Relaxed structures from a DFT study of the Ga vacancy at the As core of the perfect 60° dislocation in GaAs (F-43m)

They can include metastable forms and reference structures, such as a clean host or a free molecule. Learned potentials proposed many of the starting structures, and made any amorphous part.

The defect in the dipole's cell (As288Ga287, charge -1), relaxed in r2SCAN:
575
Lattice="18.9511 -19.7375 -0.8986 22.6495 19.7375 0.508 0 0 16.0337" pbc="T T T"
As 24.808 -0.428 -0.203
As 22.999 -3.704 0.038
Ga 18.308 -2.872 0.028
Ga 25.306 -2.864 0.037
As 16.066 -3.742 0.109
As 10.958 -0.676 0.127
As 20.701 -16.873 0.183
Ga 23.101 -16.059 0.151
As 23.217 -13.578 0.226
As 25.612 -10.27 0.246
Ga 20.932 -9.456 0.228
As 20.865 -6.992 0.178
As 27.951 -6.899 0.227
Ga 16.247 -6.189 0.234
Ga 23.172 -6.169 0.16
As 30.329 -3.419 0.202
Ga 16.147 -16.039 0.251
As 16.289 -13.583 0.314
Ga 25.575 -12.768 0.254
Ga 18.596 -12.744 0.255
As 18.626 -10.285 0.266
Ga 27.95 -9.417 0.293
Ga 30.294 -5.974 0.286
Ga 14.064 -9.48 0.374
As 13.992 -7.054 0.379
As 11.782 -10.292 0.492
Ga 11.551 -3.038 0.456
Ga 32.877 -2.73 0.493
Ga 9.426 -6.303 0.569
As 9.346 -3.897 0.616
As 40.472 -0.441 0.642
As 7.139 -7.046 0.689
As 33.514 -0.314 0.727
Ga 35.93 0.446 0.679
Ga 5.28 -2.827 0.771
As 36.48 2.869 0.822
As 6.085 -0.471 0.916
Ga 34.449 7.039 0.945
Ga 1.274 0.418 0.997
Ga 32.144 3.964 0.995
As 32.135 6.351 1.045
As 8.962 2.862 1.13
As 29.907 3.103 1.135
Ga 29.81 10.284 1.139
Ga 8.898 0.419 1.185
Ga 27.563 7.073 1.229
As 27.521 9.492 1.24
Ga 11.424 3.568 1.331
As 11.345 6.086 1.287
As 13.667 9.483 1.293
Ga 22.981 10.291 1.341
Ga 25.356 13.601 1.304
Ga 25.44 3.745 1.418
As 18.41 6.168 1.426
As 25.312 6.189 1.352
Ga 13.676 6.971 1.354
Ga 20.715 6.994 1.412
As 20.675 9.454 1.376
Ga 16.01 10.295 1.358
As 23.045 12.745 1.361
As 16.067 12.779 1.358
Ga 18.429 13.568 1.392
As 18.629 16.028 1.449
As 25.579 16.047 1.364
Ga 21.01 16.867 1.448
As 16.257 2.861 1.507
As 23.204 2.865 1.52
Ga 18.558 3.703 1.522
As 14.431 -0.502 1.673
Ga 16.67 0.415 1.729
As 21.344 -0.434 1.787
As 28.262 -0.35 1.796
Ga 23.603 0.426 1.758
Ga 21.775 -2.876 2.012
As 19.497 -3.712 2.051
As 26.59 -3.645 2.085
Ga 14.904 -2.918 2.096
Ga 28.938 -2.762 2.136
Ga 30.269 0.902 2.073
As 17.234 -16.886 2.236
Ga 19.581 -16.032 2.19
Ga 22.064 -12.749 2.23
As 22.099 -10.276 2.233
Ga 24.426 -9.453 2.239
As 17.407 -7.008 2.237
As 24.381 -6.973 2.181
Ga 19.687 -6.17 2.174
Ga 26.705 -6.125 2.207
As 19.729 -13.569 2.25
Ga 15.192 -12.731 2.331
As 29.117 -10.292 2.319
Ga 17.483 -9.458 2.275
As 31.471 -6.869 2.321
As 15.199 -10.294 2.362
Ga 12.85 -6.265 2.4
As 12.723 -3.846 2.401
Ga 10.627 -9.497 2.503
As 10.582 -7.09 2.542
Ga 33.851 -6.111 2.457
As 34.014 -3.628 2.503
Ga 36.456 -2.858 2.556
Ga 39.384 0.417 2.645
Ga 6.07 -6.2 2.726
As 36.99 -0.431 2.668
As 6.144 -3.768 2.814
Ga 8.446 -3.097 2.751
Ga 32.579 0.728 2.772
Ga 35.477 3.786 2.846
Ga 4.877 0.385 2.905
As 35.549 6.209 2.925
As 2.411 -0.427 2.969
As 33.183 3.082 2.966
As 5.275 2.845 3.067
Ga 7.701 3.615 3.145
Ga 30.999 7.115 3.07
As 30.961 9.516 3.121
Ga 28.762 3.9 3.157
As 7.783 6.116 3.171
As 28.721 6.307 3.215
As 9.077 -0.753 3.264
Ga 10.148 6.92 3.272
As 24.113 9.458 3.339
Ga 12.487 10.339 3.278
Ga 26.395 10.307 3.262
As 26.424 12.741 3.304
As 12.681 2.735 3.38
As 26.595 2.917 3.429
As 14.884 6.143 3.384
As 21.882 6.165 3.421
Ga 17.21 6.982 3.417
Ga 24.161 7.011 3.361
As 17.183 9.458 3.371
Ga 19.513 10.275 3.38
As 19.58 12.739 3.39
Ga 21.915 13.573 3.373
As 22.135 16.027 3.427
Ga 24.492 16.892 3.377
Ga 14.997 3.655 3.475
Ga 22.034 3.71 3.51
Ga 13.155 0.267 3.576
As 19.761 2.866 3.551
Ga 27.029 0.502 3.747
As 17.88 -0.434 3.78
As 24.805 -0.425 3.808
Ga 20.143 0.419 3.756
As 22.997 -3.701 4.046
Ga 18.314 -2.873 4.036
Ga 25.304 -2.861 4.045
As 16.073 -3.741 4.121
As 20.689 -16.869 4.187
Ga 23.077 -16.052 4.186
As 23.211 -13.575 4.235
Ga 20.932 -9.459 4.236
As 20.864 -6.992 4.186
As 27.949 -6.907 4.235
Ga 16.251 -6.187 4.241
Ga 23.17 -6.167 4.168
As 30.327 -3.424 4.209
Ga 16.153 -16.041 4.254
As 16.292 -13.585 4.318
Ga 25.571 -12.776 4.276
Ga 18.598 -12.746 4.264
As 18.626 -10.285 4.274
As 25.609 -10.277 4.255
Ga 27.949 -9.428 4.305
Ga 30.292 -5.98 4.295
Ga 14.066 -9.482 4.38
As 13.997 -7.058 4.387
As 11.777 -10.28 4.484
Ga 11.65 -3.054 4.451
Ga 32.875 -2.733 4.5
As 11.167 -0.687 4.509
Ga 9.465 -6.381 4.601
As 40.479 -0.44 4.625
As 7.154 -7.058 4.704
As 9.463 -3.999 4.71
As 33.513 -0.316 4.732
Ga 35.93 0.444 4.681
As 36.484 2.865 4.825
Ga 5.175 -2.86 4.857
Ga 34.447 7.048 4.944
As 5.723 -0.438 5.044
Ga 1.28 0.426 4.973
Ga 32.146 3.964 5
As 32.136 6.353 5.049
As 29.91 3.101 5.14
Ga 29.811 10.275 5.15
Ga 8.123 0.37 5.189
As 8.841 2.764 5.186
Ga 27.563 7.069 5.238
As 27.52 9.488 5.249
Ga 11.362 3.465 5.339
As 11.318 6.019 5.298
As 13.655 9.459 5.302
Ga 25.332 13.589 5.326
Ga 25.439 3.743 5.428
As 18.403 6.161 5.435
As 25.312 6.187 5.36
Ga 13.65 6.937 5.363
Ga 20.709 6.988 5.42
As 20.668 9.448 5.385
Ga 16 10.281 5.366
Ga 22.973 10.284 5.351
As 23.026 12.738 5.373
As 16.062 12.769 5.364
Ga 18.426 13.563 5.395
As 18.632 16.026 5.447
As 25.504 16.039 5.397
Ga 21.018 16.866 5.436
As 16.25 2.846 5.521
As 23.203 2.863 5.53
Ga 18.549 3.696 5.53
As 14.433 -0.522 5.688
Ga 16.665 0.399 5.747
As 21.337 -0.434 5.805
As 28.263 -0.349 5.803
Ga 23.597 0.425 5.772
Ga 21.775 -2.876 6.023
As 19.498 -3.711 6.063
As 26.589 -3.645 6.092
Ga 14.917 -2.923 6.122
Ga 28.938 -2.762 6.144
Ga 30.272 0.9 6.083
As 17.232 -16.887 6.245
Ga 19.579 -16.036 6.211
As 22.096 -10.278 6.243
Ga 24.424 -9.453 6.249
As 17.406 -7.005 6.248
As 24.378 -6.972 6.187
Ga 19.686 -6.169 6.184
Ga 26.704 -6.125 6.213
As 19.728 -13.572 6.261
Ga 22.063 -12.753 6.25
Ga 15.195 -12.738 6.337
As 29.115 -10.309 6.327
Ga 17.484 -9.457 6.285
As 31.47 -6.876 6.328
As 15.202 -10.303 6.366
Ga 12.862 -6.286 6.42
As 12.746 -3.876 6.429
Ga 10.637 -9.534 6.521
Ga 33.85 -6.115 6.463
As 34.015 -3.631 6.507
As 10.604 -7.138 6.578
Ga 36.458 -2.859 6.558
Ga 39.389 0.416 6.642
Ga 6.067 -6.216 6.733
As 36.994 -0.432 6.668
As 6.148 -3.789 6.835
Ga 8.451 -3.11 6.76
Ga 32.584 0.728 6.779
Ga 35.48 3.784 6.847
As 35.55 6.206 6.923
As 2.258 -0.423 7.013
Ga 4.628 0.43 7.038
As 33.185 3.082 6.971
As 5.225 2.853 7.109
Ga 30.999 7.103 7.077
As 30.964 9.501 7.128
As 9.019 -0.75 7.176
Ga 7.672 3.609 7.202
Ga 28.762 3.892 7.163
As 7.766 6.109 7.198
As 28.72 6.299 7.222
Ga 10.138 6.893 7.284
As 24.108 9.452 7.347
Ga 12.481 10.329 7.285
Ga 26.391 10.299 7.27
As 26.418 12.732 7.313
As 12.655 2.708 7.39
As 26.594 2.912 7.436
As 14.871 6.13 7.392
As 21.877 6.16 7.428
Ga 17.197 6.971 7.424
Ga 24.157 7.005 7.368
As 17.173 9.448 7.379
Ga 19.502 10.266 7.388
As 19.563 12.73 7.398
Ga 21.893 13.563 7.385
As 22.086 16.019 7.442
Ga 24.422 16.882 7.414
Ga 14.97 3.642 7.477
Ga 22.029 3.705 7.518
Ga 13.109 0.239 7.58
As 19.754 2.862 7.56
As 17.855 -0.438 7.808
As 24.805 -0.429 7.817
Ga 20.124 0.415 7.775
Ga 27.029 0.498 7.755
As 16.078 -3.736 8.147
As 22.995 -3.704 8.057
Ga 18.317 -2.873 8.051
Ga 25.303 -2.865 8.054
As 20.677 -16.87 8.213
Ga 23.075 -16.053 8.246
Ga 20.93 -9.458 8.247
As 20.861 -6.992 8.197
As 27.951 -6.903 8.239
Ga 23.168 -6.169 8.178
As 30.332 -3.421 8.215
Ga 16.151 -16.043 8.267
As 16.289 -13.585 8.331
As 23.209 -13.573 8.258
Ga 25.569 -12.766 8.299
Ga 18.597 -12.748 8.277
As 18.622 -10.286 8.286
As 25.608 -10.268 8.263
Ga 27.949 -9.423 8.307
Ga 16.253 -6.184 8.258
Ga 30.293 -5.976 8.3
Ga 14.075 -9.503 8.39
As 14.011 -7.085 8.397
Ga 11.611 -3.042 8.437
As 11.792 -10.317 8.493
Ga 32.882 -2.73 8.507
As 11.094 -0.672 8.509
Ga 9.455 -6.392 8.606
As 7.147 -7.08 8.707
As 9.44 -4.014 8.72
As 40.423 -0.443 8.651
As 33.524 -0.314 8.739
Ga 35.944 0.446 8.69
As 36.482 2.87 8.835
Ga 5.139 -2.881 8.867
As 5.627 -0.462 9.041
Ga 1.193 0.435 9.032
Ga 32.146 3.959 9.008
Ga 34.454 7.02 8.952
As 29.909 3.096 9.148
As 32.137 6.345 9.057
Ga 8.062 0.223 9.181
As 8.811 2.679 9.199
Ga 27.56 7.06 9.244
Ga 29.81 10.257 9.154
Ga 11.305 3.423 9.341
As 11.308 5.996 9.31
As 13.65 9.451 9.31
As 27.516 9.476 9.255
Ga 25.315 13.576 9.333
Ga 25.438 3.738 9.434
As 18.396 6.153 9.441
As 25.308 6.18 9.367
Ga 13.637 6.925 9.372
Ga 20.702 6.98 9.427
As 20.659 9.44 9.392
Ga 15.994 10.275 9.375
Ga 22.963 10.275 9.358
As 23.012 12.728 9.38
As 16.055 12.764 9.373
Ga 18.416 13.558 9.406
As 25.473 16.022 9.401
As 16.231 2.842 9.525
As 23.201 2.859 9.536
Ga 18.536 3.687 9.536
As 18.612 16.021 9.46
Ga 20.987 16.86 9.458
As 14.335 -0.51 9.766
As 21.335 -0.438 9.813
As 28.265 -0.352 9.811
Ga 16.6 0.391 9.768
Ga 23.596 0.421 9.779
Ga 21.772 -2.879 10.035
As 19.494 -3.711 10.08
As 26.591 -3.647 10.099
Ga 14.903 -2.905 10.137
Ga 30.275 0.895 10.084
Ga 19.572 -16.038 10.231
As 24.38 -6.972 10.197
Ga 19.684 -6.169 10.197
Ga 26.706 -6.126 10.22
Ga 28.941 -2.764 10.151
As 17.226 -16.887 10.262
As 19.727 -13.572 10.275
Ga 22.062 -12.747 10.263
As 22.097 -10.274 10.254
As 29.117 -10.292 10.328
Ga 17.481 -9.457 10.297
Ga 24.425 -9.451 10.257
As 17.403 -7.005 10.264
As 31.472 -6.867 10.334
Ga 15.192 -12.736 10.353
As 15.198 -10.299 10.39
Ga 12.86 -6.309 10.412
As 12.748 -3.901 10.388
Ga 10.641 -9.568 10.517
Ga 33.851 -6.11 10.473
As 34.015 -3.627 10.52
As 10.611 -7.181 10.559
Ga 36.456 -2.857 10.577
Ga 6.045 -6.245 10.727
Ga 8.367 -3.075 10.715
As 36.988 -0.43 10.69
Ga 39.38 0.416 10.682
As 6.091 -3.84 10.836
Ga 32.586 0.727 10.785
Ga 35.479 3.783 10.863
As 35.548 6.206 10.944
As 2.245 -0.43 11.021
As 33.184 3.082 10.982
Ga 4.635 0.371 11.109
As 5.267 2.813 11.126
Ga 30.996 7.095 11.085
As 30.96 9.491 11.137
Ga 28.761 3.888 11.172
As 7.777 6.1 11.196
As 28.716 6.293 11.231
Ga 7.755 3.58 11.261
Ga 10.135 6.917 11.282
Ga 12.484 10.341 11.289
Ga 26.379 10.281 11.274
As 26.399 12.707 11.316
As 8.542 -0.728 11.366
As 12.626 2.758 11.436
As 26.593 2.91 11.444
As 14.871 6.134 11.401
As 21.872 6.153 11.435
Ga 17.198 6.97 11.43
Ga 24.151 6.996 11.375
As 17.173 9.448 11.388
As 24.097 9.439 11.354
Ga 19.501 10.264 11.396
As 19.561 12.728 11.408
Ga 21.89 13.56 11.395
Ga 24.411 16.881 11.425
Ga 14.962 3.644 11.485
Ga 22.027 3.699 11.524
As 22.077 16.015 11.452
As 19.751 2.858 11.564
Ga 13.069 0.322 11.728
As 17.846 -0.437 11.808
As 24.808 -0.43 11.823
Ga 20.118 0.412 11.778
Ga 27.031 0.497 11.762
As 22.999 -3.704 12.065
Ga 18.302 -2.872 12.065
Ga 25.307 -2.866 12.062
As 20.688 -16.875 12.223
Ga 23.089 -16.061 12.219
As 20.865 -6.991 12.206
As 27.951 -6.902 12.249
Ga 23.171 -6.169 12.186
As 16.058 -3.732 12.159
As 30.33 -3.42 12.225
As 10.878 -0.83 12.195
Ga 16.147 -16.043 12.281
As 16.289 -13.586 12.342
As 23.217 -13.577 12.262
Ga 25.579 -12.771 12.289
Ga 18.595 -12.746 12.285
As 18.625 -10.286 12.294
As 25.611 -10.271 12.271
Ga 20.931 -9.456 12.256
Ga 27.95 -9.421 12.313
Ga 16.241 -6.181 12.269
Ga 30.294 -5.975 12.309
Ga 14.062 -9.481 12.41
As 13.989 -7.055 12.424
Ga 11.567 -3.167 12.38
As 11.779 -10.294 12.521
Ga 32.879 -2.73 12.519
Ga 9.448 -6.478 12.579
As 9.407 -4.122 12.606
As 7.13 -7.101 12.706
As 40.456 -0.44 12.678
Ga 35.932 0.445 12.707
Ga 5.061 -2.858 12.84
As 33.514 -0.314 12.752
As 36.479 2.867 12.849
As 5.817 -0.576 12.957
Ga 32.146 3.962 13.019
Ga 34.449 7.037 12.972
Ga 1.25 0.42 13.068
As 32.135 6.35 13.069
As 8.966 2.607 13.178
As 29.908 3.101 13.159
Ga 29.797 10.242 13.163
Ga 11.247 3.584 13.338
As 11.352 6.1 13.311
Ga 27.555 7.053 13.253
As 13.67 9.491 13.316
As 27.506 9.467 13.262
Ga 25.305 13.555 13.337
Ga 25.436 3.736 13.443
As 18.399 6.156 13.449
As 25.304 6.177 13.376
Ga 13.669 6.981 13.378
Ga 20.704 6.98 13.435
As 20.659 9.438 13.401
Ga 16.01 10.299 13.383
Ga 22.961 10.268 13.367
As 23.005 12.716 13.389
As 16.067 12.782 13.382
Ga 18.428 13.569 13.418
As 25.442 15.987 13.409
As 16.241 2.852 13.53
As 23.2 2.858 13.544
Ga 18.545 3.691 13.543
As 18.626 16.029 13.475
Ga 21.006 16.867 13.479
As 14.342 -0.497 13.777
As 21.342 -0.438 13.812
As 28.264 -0.351 13.82
Ga 16.611 0.403 13.767
Ga 23.601 0.421 13.783
Ga 21.775 -2.879 14.04
As 19.498 -3.713 14.081
As 26.592 -3.646 14.109
Ga 14.867 -2.912 14.142
Ga 30.271 0.9 14.099
Ga 19.576 -16.035 14.23
As 24.382 -6.972 14.205
Ga 19.686 -6.17 14.202
Ga 26.707 -6.126 14.23
Ga 28.94 -2.762 14.161
As 9.445 -0.598 14.236
As 17.229 -16.887 14.27
As 19.729 -13.57 14.28
Ga 22.064 -12.746 14.26
As 22.099 -10.274 14.26
As 29.121 -10.277 14.344
Ga 17.482 -9.458 14.302
Ga 24.427 -9.452 14.263
As 17.406 -7.007 14.265
As 31.474 -6.861 14.346
Ga 15.191 -12.734 14.359
As 15.199 -10.298 14.393
Ga 12.831 -6.249 14.439
As 12.675 -3.824 14.436
Ga 10.63 -9.523 14.55
Ga 33.855 -6.106 14.483
As 34.017 -3.624 14.53
Ga 8.538 -2.957 14.547
As 10.583 -7.123 14.599
Ga 36.459 -2.855 14.587
Ga 6.093 -6.173 14.727
As 36.989 -0.429 14.7
Ga 39.383 0.416 14.689
As 6.224 -3.747 14.757
Ga 32.58 0.729 14.799
Ga 35.476 3.785 14.873
As 2.374 -0.437 15.042
Ga 4.854 0.345 14.975
As 33.182 3.083 14.993
Ga 7.769 3.602 15.045
As 35.547 6.208 14.954
As 5.306 2.818 15.095
Ga 30.998 7.106 15.098
As 30.958 9.505 15.15
Ga 28.761 3.895 15.182
As 7.79 6.111 15.203
As 28.718 6.301 15.241
Ga 10.145 6.939 15.281
Ga 12.49 10.349 15.3
Ga 26.399 10.311 15.283
As 26.442 12.746 15.317
As 12.672 2.813 15.387
As 14.891 6.16 15.406
As 21.881 6.164 15.445
Ga 17.214 6.987 15.442
Ga 24.16 7.01 15.385
As 17.184 9.463 15.396
As 24.115 9.458 15.362
Ga 19.511 10.274 15.407
As 19.573 12.737 15.418
Ga 21.904 13.568 15.407
Ga 24.448 16.891 15.44
As 26.594 2.914 15.454
Ga 14.998 3.675 15.495
Ga 22.033 3.708 15.533
As 22.106 16.022 15.471
As 19.758 2.866 15.573
Ga 13.119 0.389 15.713
As 17.872 -0.435 15.798
Ga 20.137 0.418 15.775
Ga 27.031 0.5 15.771
